Calculated properties

atomic H adsorbed on bare bixbyite Y2O3(111), coverage of 0.52 nm⁻² by r2SCAN+rVV10 (remark: not checked against measurements) => adsorption energy (negative if bound) -2.05 eV, adsorption energy (against half a free H2 molecule) 0.28 eV
an isolated pair of neutral Ca and Cr atoms, lowest electronic state found, head-on collision, by centre-of-mass energy by scalar-relativistic CCSD(T) (remark: not checked against measurements) => distance of closest approach (at 1000 eV) 0.4895 Å, distance of closest approach (at 3000 eV) 0.3275 Å
β-silicon nitride, O–P defect pair (O_N–P_Si), charge +1, spin 1/2, on the N site with 3 Si at a mean 1.73 Å, about Cs symmetry, nucleus: Si with 4 N at 1.71 to 1.79 Å, 2.76 Å from the atom with the most spin, mean of 2 alike by DD-PBE0 on HSE06 geometries (remark: this charge is never the stable one) => net spin on the atom (in its Voronoi cell) 0.002 electrons
Mg-Zr co-doped wurtzite AlN with 16.7% Mg and 16.7% Zr on the cation sites, (0001) layer biaxially strained by +2%, one Al32Mg8Zr8N48 quasirandom cell, no configurational averaging by DFT (LDA) (remark: the same calculation in r2SCAN+rVV10 missed its lab check) => electromechanical coupling kt² 33.6 %
C at a subsurface interstitial site of the Al/Co-terminated CoAl(110) surface, C: 1.5 at./nm², strongest-binding site ≤ 2.15 Å deep by RPBE on rescaled rev-vdW-DF2 geometries (remark: the same calculation in rev-vdW-DF2 missed its lab check on pure metals) => absorption energy (C taken from gaseous CH4 minus 2 H2, negative if exothermic) 2.72 eV, energy relative to C on the surface 0.79 eV
monoclinic zirconia, substitutional Cl impurity at the O site (Cl_O), net charge 0, electron spin 1/2, host O site with 3 bonds to Zr averaging 2.09 Å, symmetry close to C1 by PBEsol on HSE06 geometries => net spin on all the Cl atoms 0.01 electrons, net spin on all the O atoms 0.30 electrons, net spin on all the Zr atoms 0.69 electrons
clean Cu(111), Cl atom (bonded to 3 Cu of the surface; one of 3 alike) of reacted SnCl4 (split into Cl2Sn (on Cu) and 2 × Cl (on Cu)), surface coverage 1.14 nm⁻² by RPBE ΔSCF on r2SCAN+rVV10 geometries (remark: its lab check passed, but had no case like this; other products may be lower) => core-level Cl 2p3/2 binding energy (from the Fermi level, calibrated to one measured line) 198.36 eV
La atom inserted into amorphous Al2O3, Fermi level in the centre of the gap by DFT (r2SCAN) (remark: not checked against measurements; a learned potential made the glass) => most stable charge state 3 e
α-AlF3(11-20) surface, ligand transfer F* + TiCl4 → Cl* + TiFCl3, which hands Cl to a top Al atom (originally bonded to 5 F), surface area of 1.39 nm² per cell by transition-state theory on HSE06-D3(BJ)//r2SCAN+rVV10 (remark: r2SCAN+rVV10 missed its lab check on barriers; a higher saddle may lie on the way; a ligand has nearly transferred in the adsorbed state; a lower path may exist; the products lie above the transition state) => log10 of the rate constant of crossing the barrier in s⁻¹ (from the adsorbed state, 150 °C) 6.1, log10 of the rate constant of crossing the barrier in s⁻¹ (from the adsorbed state, 250 °C) 7.2, log10 of the rate constant of crossing the barrier in s⁻¹ (from the adsorbed state, 350 °C) 7.9
clean Ru(0001), reaction Hf(NMe2)4 → Hf(NMe2)3* + NMe2* (Hf(NMe2)4 = tetrakis(dimethylamido)hafnium) at a full inhibitor layer of ethanethiol (bound by EtSH → C2H5S* + ½ H2; 6.3 per nm²), lateral cell area 1.57 nm², under 10 Pa of gas by transition-state theory on r2SCAN+rVV10 (remark: not checked against measurements; a structure isn't fully relaxed; from a constrained structure, not a true saddle; with estimated vibrations) => log10 of the prefactor of the reaction from the adsorbed state in s⁻¹ (250 °C) 8.6, log10 of the rate constant of the reaction from the adsorbed state in s⁻¹ (250 °C) -36.2
wurtzite beryllium oxide, substitutional Ru impurity at the Be site (Ru_Be) by DD-RSH-CAM (remark: less sure for a partly filled d or f shell; the host's gap may be too wide) => transition level above valence band (+2/+1) 3.54 eV, transition level below conduction band (+2/+1) 8.14 eV, transition level above valence band (+1/0) 4.98 eV, transition level below conduction band (+1/0) 6.69 eV, transition level above valence band (0/-1) 6.81 eV, transition level below conduction band (0/-1) 4.86 eV
germanium dangling bond back-bonded to three germanium atoms near the interface of GeO2 with Ge(001), 0.9 Å into the Ge from interface 1, total charge -1, reaction: Ge-H + H in a bond of the channel → bare Ge + H2 by HISS (remark: one path at one site in one model; the bonds that change differ from those named; not checked against measurements) => forward barrier 0.67 eV, reverse barrier 1.75 eV, reaction energy (final less initial state) -1.08 eV